First-principles data

When the magnesium zinc cadmium oxide Mg2Zn2CdO5 (Cm) is calculated with PBEsol, the formation energy is -1.83 eV atom⁻¹.